rev-vdW-DF2 run on α-cristobalite SiO2(101) with 4.9 single silanols per nm², band of the antisymmetric N-C stretch of CH3 bonded to N (the highest in wavenumber of 3 such; one mode per cell) at the reacting site after the step Hf-O-H* + SiH(NMe2)3 → Hf-O-SiH(NMe2)2* + HNMe2 (earlier: HfCl4 binds at O-H and loses Cl as HCl, then H2O replaces the grafted group's Cl with OH, releasing HCl (three times)), 1.6 nm² cell (remark: such values missed their lab check in r2SCAN+rVV10; the product may have lower forms) finished: harmonic frequency ω = 1179 1/cm